Simulation summary

## ferroelectric orthorhombic hafnium(IV) oxide, substitutional Ru impurity at the Hf site
r2SCAN with HSE06 band edges results
remark: less sure for a partly filled d or f shell; the host's gap may be too narrow
(2+/+) thermodynamic transition level above the valence band edge: 0.88 eV
(2+/+) thermodynamic transition level below the conduction band edge: 5.21 eV
(+/0) thermodynamic transition level above the valence band edge: 2.11 eV
(+/0) thermodynamic transition level below the conduction band edge: 3.98 eV
(0/−) thermodynamic transition level above the valence band edge: 2.80 eV
(0/−) thermodynamic transition level below the conduction band edge: 3.28 eV

## gas-phase dissociative ionization e⁻ + GaEt3 → GaEt2⁺ + C2H5 + 2 e⁻
PBE0-D3(BJ)//ωB97X-D3(BJ) results
remark: not checked against measurements
thermodynamic threshold energy at 0 K: 8.61 eV

## Si–O bond cleavage in Si(OH)2F-OSiH3 (a cluster model of SiO2) by OH⁻ in aqueous solution, extra explicit waters: 3, etchant: 1 M, mechanism: associative
LC-ωPBE-D3(BJ)/SMD//B3LYP-D4 results
remark: this method missed its lab check; the change with temperature is unreliable
log10(k_Eyring/s⁻¹) per bond at 80 °C with 1 mol/L etchant: 4.5

## reaction NbH(Cp)* → Nb(Cp)* + H* on Si-terminated NbSi2(10-12)
harmonic transition-state theory on rev-vdW-DF2 results
remark: this method missed its lab check on barriers
log10(k1/s⁻¹), forward step, T = 200 °C: 8.1
log10(k1/s⁻¹), forward step, T = 300 °C: 9.1
log10(k1/s⁻¹), forward step, T = 400 °C: 9.7
log10 of the reverse rate constant in s⁻¹ at 300 °C, per site at unit coverages: 8.1

## neutral B atom interacting with a neutral Cr atom in vacuum, b = 0 trajectory on the lowest electronic state found, as a function of relative translational energy
scalar-relativistic MP2 results
remark: not checked against measurements
minimum internuclear distance at a collision energy of 1 eV: 1.359 Å
minimum internuclear distance at a collision energy of 3 eV: 1.313 Å
minimum internuclear distance at a collision energy of 10 eV: 1.092 Å
minimum internuclear distance at a collision energy of 30 eV: 0.897 Å
minimum internuclear distance at a collision energy of 100 eV: 0.688 Å
minimum internuclear distance at a collision energy of 300 eV: 0.4974 Å

## the aqueous equilibrium [Mo(NH3)(H2O)5]³⁺ ⇌ [Mo(NH3)(OH)(H2O)4]²⁺ + H⁺
ωB97M-V/C-PCM//B3LYP-D4 with no outer waters and a literature proton hydration energy results
remark: the same calculation in ωB97M-V/SMD missed its lab check
−log₁₀ Ka (T = 25 °C): -7.6

## carbon-doped oxide (SiCOH) with two CH3 for every three Si (amorphous Si27C18O45H54 model), one CO2 molecule, energetically preferred site in one glass model, centered 2.53 Å from the nearest atom of the unperturbed network, closest approach O–H at 2.45 Å, guest at rest
r2SCAN+rVV10 results
remark: the glass is a bond-switching model
total Bader charge of the molecule: -0.02 e
max. bond length (molecule): 1.169 Å
maximum atomic displacement of the glass: 0.45 Å
strain energy stored in the glass: 0.06 eV

## O(2×1)/Mo(110) with threefold-hollow adsorption at θ_O = 0.5, Cl atom (bonded to 3 Mo of the surface) of reacted HCl (split into Cl (on Mo) and H (on Mo)), coverage 0.89 × 10¹⁴ cm⁻²
PBEsol ΔSCF on r2SCAN+rVV10 geometries results
remark: not checked against measurements; other products may be lower
Cl 2p3/2 binding energy shift relative to Cl bonded to H in gas-phase HCl (work function of the adsorbate-free surface added): -3.25 eV